Calculated properties

Compound & Space group & Functional & Atomic volume [Å³/atom] \\
\hline
Sc2Rh2GaAl3 & Cm & r2SCAN meta-GGA & 16.9 \\